DFT results

Calculations on a neutral Nb antisite on the Fe site (NbFe) in strontium iron niobate (space group P2$_1$/c) (40-atom cell, from the pure elements) with GGA-PBEsol (remark: not the ground state) yield an E$_{form}$ of -4.68 eV.
With r²SCAN+D3(BJ), we obtain for a neutral vacancy on the S sublattice (VS) (next to 2 Hf and 1 Zr) in Hf$_2$Zr$_2$SnS$_{10}$ (hafnium zirconium tin sulfide) (space group P$\bar{1}$) (30-atom cell, from the pure elements) (remark: doubtful) an E$_{form}$ of 3.69 eV.
Calculations on a neutral vacancy on the Rb sublattice (VRb) in RbTbS$_2$ (rubidium terbium sulfide) (space group R$\bar{3}$m) (28-atom cell, from the pure elements) with GGA-PBEsol yield an E$_{form}$ of 2.18 eV.
Calculations on a neutral Ca vacancy in Na3Ca3AlP4 (space group P63mc) (44-atom cell, from the pure elements) with r²SCAN+rVV10 (remark: doubtful: it includes the strain energy of another functional's geometry) yield an E$_{form}$ of 4.76 eV.
Calculations on a neutral Cr antisite on the Ti site (Cr$_\text{Ti}$) in TiV$_2$Cr intermetallic (space group P4/mmm) (32-atom cell, from the pure elements) with PET-OMat-S (machine-learned potential) yield an E$_{form}$ of 0.18 eV.
With SCAN, we obtain for a neutral interstitial O atom (O$_\text{i}$) in Na$_2$YAgI$_6$ (sodium yttrium silver iodide) (space group R3) (30-atom cell, from the pure elements) (remark: doubtful: it includes the strain energy of another functional's geometry) an E$_{form}$ of -0.79 eV.
With PET-OMat-S (machine-learned potential), we obtain for a neutral Au-on-I antisite in Sr4AuN2I (space group R-3m) (32-atom cell, from the pure elements) an E$_{form}$ of 2.09 eV.
Calculations on a neutral Te-on-Hg antisite in Hg2STe (space group I-42d) (32-atom cell, from the pure elements) with SevenNet-l3i5 (machine-learned potential) yield an E$_{form}$ of 0.69 eV.